Calculated properties

MACE-MPA-0 (machine-learned potential) gives Hg3 Mg1 S2 Se2 (R3m) a volume of 28.0 Å^3/atom.